Simulation summary

Formula & Symmetry & Method & Calculated electronic band gap [eV] \\
\hline
Ca5P3 & Pnma & HSE06 & 0.90 \\